DFT results

formula, symmetry, method, result, experiment
KGaV2O7, "P21/c, monoclinic", r²SCAN+U, D_calc 3.52 g/cc; energy relative to the most stable decomposition products 1 meV atom⁻¹, -
CaLa2Si2S2, R-3m, r²SCAN, D_calc 4.45 g/cc; energy relative to the most stable decomposition products -8 meV atom⁻¹; cohesive energy Ec 5.32 eV/atom; D(EF) 0.25 per eV per atom, -
Nb2N, "I41/amd, tetragonal", PBEsol, D_calc 8.46 g/cc; energy relative to the most stable decomposition products 100 meV atom⁻¹; D(EF) 0.53 per eV per atom, "Nb2N (hexagonal close-packed, P63/mmc): density = 8.08 g/cm³ (pycnometry)"
BeGa4S7, "C2, monoclinic", r²SCAN, D_calc 3.49 g/cc; energy relative to the most stable decomposition products 3 meV atom⁻¹; cohesive energy Ec 3.87 eV/atom, -
Mg7CrS8, "I4/mmm, tetragonal", r²SCAN, D_calc 2.85 g/cc; energy relative to the most stable decomposition products 22 meV atom⁻¹; cohesive energy Ec 3.99 eV/atom, -
K3BaPr4CuSeS8, "Pmm2, orthorhombic", r²SCAN+rVV10, D_calc 3.91 g/cc; energy relative to the most stable decomposition products 72 meV atom⁻¹, -
MgHgAs8, P21, r²SCAN, D_calc 5.62 g/cc; energy relative to the most stable decomposition products 37 meV atom⁻¹; cohesive energy Ec 2.63 eV/atom, -
Li3NiIr5Zn, "Cm, monoclinic", PBEsol, D_calc 14.12 g/cc; energy relative to the most stable decomposition products 48 meV atom⁻¹; D(EF) 0.82 per eV per atom, -
LiLuMg2Cd4Te8, "P-3m1, trigonal", r²SCAN+rVV10, D_calc 5.41 g/cc; cohesive energy Ec 3.04 eV/atom, -
WTe2O7, "Pmn21, orthorhombic", r²SCAN+D4, D_calc 5.82 g/cc; energy relative to the most stable decomposition products 65 meV atom⁻¹, -
TaV5C3, "C2/m, monoclinic", r²SCAN, D_calc 7.52 g/cc; energy relative to the most stable decomposition products 109 meV atom⁻¹; cohesive energy Ec 6.50 eV/atom; D(EF) 0.65 per eV per atom, -
Li2Nb2Rh2TlIn, "P-4m2, tetragonal", r²SCAN+rVV10, D_calc 9.56 g/cc; energy relative to the most stable decomposition products 58 meV atom⁻¹; cohesive energy Ec 4.51 eV/atom, -
ZnBeTe2, "I-42d, tetragonal", r²SCAN+rVV10, D_calc 5.46 g/cc; energy relative to the most stable decomposition products 6 meV atom⁻¹; cohesive energy Ec 3.14 eV/atom, -
KZr2SbSe6, "P-31m, trigonal", r²SCAN, D_calc 4.22 g/cc; energy relative to the most stable decomposition products -15 meV atom⁻¹; cohesive energy Ec 4.29 eV/atom, -
PbSnSe2, "P21/c, monoclinic", r²SCAN+rVV10, D_calc 7.17 g/cc; energy relative to the most stable decomposition products 13 meV atom⁻¹; cohesive energy Ec 3.55 eV/atom, -
PtI2, Pnnm, r²SCAN, D_calc 6.48 g/cc; energy relative to the most stable decomposition products 34 meV atom⁻¹; cohesive energy Ec 2.91 eV/atom, PtI2 (P21/c): density = 7.65 g/cm³; PtI2 (phase not stated): cohesive energy = 2.87 eV per atom (heats of formation)
BaPd5, "P6/mmm, hexagonal", r²SCAN, D_calc 9.58 g/cc; energy relative to the most stable decomposition products -15 meV atom⁻¹; cohesive energy Ec 4.12 eV/atom; D(EF) 0.91 per eV per atom, "density = 9.66 g/cm³ (CaCu5 type, X-ray density, X-ray powder diffraction)"
ZnSnSe3, "C2221, orthorhombic", r²SCAN+rVV10, D_calc 5.25 g/cc; energy relative to the most stable decomposition products 41 meV atom⁻¹; cohesive energy Ec 3.21 eV/atom, -
NaBiSe2, "R-3m, rhombohedral", r²SCAN+rVV10, D_calc 6.13 g/cc; energy relative to the most stable decomposition products -77 meV atom⁻¹; cohesive energy Ec 3.13 eV/atom, "NaBiSe2 (NaCl type, disordered cations, Fm-3m): density = 6.4 g/cm³ (powder, pycnometer)"
PtPS, "Pbcn, orthorhombic", rev-vdW-DF2, D_calc 7.62 g/cc; energy relative to the most stable decomposition products 36 meV atom⁻¹, -
DyInI3Cl, "P21/c, monoclinic", r²SCAN+rVV10, D_calc 4.96 g/cc; energy relative to the most stable decomposition products 38 meV atom⁻¹, -
NaMgBi, P4/nmm, r²SCAN+rVV10, D_calc 4.99 g/cc; energy relative to the most stable decomposition products -97 meV atom⁻¹; cohesive energy Ec 2.35 eV/atom, -
Ba2Zn5O7, Pmn21, r²SCAN, D_calc 6.20 g/cc; energy relative to the most stable decomposition products 34 meV atom⁻¹; cohesive energy Ec 4.20 eV/atom, -
ZnAl4P4S, "P3m1, trigonal", r²SCAN, D_calc 2.68 g/cc; energy relative to the most stable decomposition products 14 meV atom⁻¹; cohesive energy Ec 4.01 eV/atom, -